Computed values

We ran r2SCAN+U on NaDyTi2O6 (Imm2) and found that its energy of formation is -3.32 eV/atom.
When Pd₃Te₈ (R3̄, no. 148) is calculated with DFT-r2SCAN, the energy of formation is -0.23 eV/atom.
We ran DFT-HSE06 on Ba₂MnTeO₆ (Fm3̄m, no. 225) and found that its energy of formation is -2.17 eV/atom.
We ran DFT-r2SCAN on HgZnO₂ (R3̄m, no. 166) and found that its energy of formation is -0.96 eV/atom.
We ran r2SCAN+rVV10 on AgBiBr₄ (P2/m, no. 10) and found that its energy of formation is -0.67 eV/atom.
When Sr3MgO4 (Amm2) is calculated with DFT-r2SCAN, the energy of formation is -2.79 eV/atom.
We ran DFT-r2SCAN on LiBi4Nb3O14 (C2/c) and found that its energy of formation is -2.20 eV/atom.
When CaMgTe₂ (R3̄m, no. 166) is calculated with r2SCANh, the energy of formation is -1.49 eV/atom.
We ran DFT-r2SCAN on chalcopyrite ZnGeSb₂ and found that its energy of formation is -0.06 eV/atom.
We ran DFT-r2SCAN on SrMnO3 (Pm-3m) and found that its energy of formation is -2.59 eV/atom.
When SnV₂O₇ (Pa3̄, no. 205) is calculated with DFT-r2SCAN, the energy of formation is -2.30 eV/atom.
We ran DFT-r2SCAN on MnCoRhGa (F-43m) and found that its energy of formation is -0.43 eV/atom.